r2SCAN on r2SCAN+rVV10 geometries gives a surface Hf atom (bonded to 5 O, and to 2 F of the adsorbate; 1.2 Å below the adsorbate-free surface's top heavy atom) beside reacted WF6 (split into F5OW (with O from the slab, on Hf) and F (on Hf)) on HfO₂(001) (monoclinic, clean surface) (coverage 0.95 per nm²) (remark: the surface is metastable, as it has a lower form; other products may be lower) a ground-state partial charge on Hf from Bader analysis of 2.67 e and a final-state Bader charge of Hf, including the core-hole charge of 2.83 e.
r2SCAN on r2SCAN+rVV10 geometries gives a Hf atom (in C6H19HfInN3O2; bonded to O and 3 N) of the adsorbed product of the step In-O-H* + Hf(NMe2)4 → In-O-Hf(NMe2)3* + HNMe2 (earlier: InMe3 binds at O-H and loses Me as CH4, then H2O replaces the grafted group's Me with OH, releasing CH4 (twice)) on hydroxylated α-cristobalite SiO₂(101) (single silanols, 4.9 OH/nm²) (coverage 0.61 per nm²) (remark: the product may have lower forms) a ground-state partial charge on Hf from Bader analysis of 2.34 e, a final-state Bader charge of Hf, including the core-hole charge of 2.36 e and a ΔN_Bader of the adsorbate (core-hole state minus ground state, overestimates charge transfer) of 0.11.
r2SCAN meta-GGA predicts that the F-Si pair (FO–SiHf) in hafnium zirconium oxide HfZrO₄ [Pc] (polar orthorhombic phase, Hf and Zr in alternate (001) planes, charge +1, on the O site with 2 Hf at 2.04 to 2.13 Å and 1 Zr at 2.17 Å, atom: Hf with 1 F at 2.07 Å and 6 O at 2.10 to 2.22 Å, 2.1 Å from the defect) has a ground-state q_Bader(Hf) of 2.68 e and a shift in the QTAIM atomic charge of Hf from its value in the defect-free crystal of 0.02 e.